First-principles data

We ran r²SCAN on a Co2Si-type dinickel germanide(100) slab (ISPIN = 1) and found that its E_vac − EF is 4.80 eV.

We ran r2SCAN+rVV10 on the (01-11) surface of Sn3SbTe2 (space group P-3m1) and found that its E_vac − EF is 4.54 eV.

We ran r²SCAN on an ErGa6(100) slab (space group No. 125) and found that its E_vac − EF is 4.12 eV.

We ran r²SCAN on the (101) surface of CaTiAu2Sn2 (space group I-42d) and found that its E_vac − EF is 3.70 eV.

When a TaTe5(010) slab (space group No. 63) is calculated with r2SCAN+rVV10, the E_vac − EF is 4.19 eV.

When a L12 MgAl3(110) slab is calculated with r²SCAN, the E_vac − EF is 3.93 eV.

We ran r²SCAN on the (401) surface of ZrTi2 (space group C2/m) and found that its E_vac − EF is 3.82 eV.

When a La2YC2(0001) slab (space group No. 164) is calculated with r²SCAN, the E_vac − EF is 3.34 eV.

We ran r²SCAN on an Y4ZrRu2N(30-1) slab (space group No. 15) and found that its E_vac − EF is 3.02 eV.

We ran GGA-PBEsol on a BeAl3(311) slab (space group No. 221) and found that its E_vac − EF is 4.26 eV.

When a (111)-oriented surface of Fe3Si (triiron silicide) (space group No. 223) is calculated with r²SCAN, the E_vac − EF is 4.27 eV.

We ran r²SCAN on a Ta3Ru(102) slab (space group No. 123) and found that its E_vac − EF is 4.62 eV.

When a NaCl-type dysprosium monosulfide(100) slab is calculated with r²SCAN, the E_vac − EF is 2.29 eV.

When the (10-14) surface of GeP3 (space group R-3m) is calculated with r2SCAN+D4, the E_vac − EF is 5.02 eV.

When the (210) surface of ThAu2Sn (space group Fm-3m) is calculated with r²SCAN, the E_vac − EF is 4.15 eV.

We ran r²SCAN on a RaHg(101) slab (space group No. 63) and found that its E_vac − EF is 2.41 eV.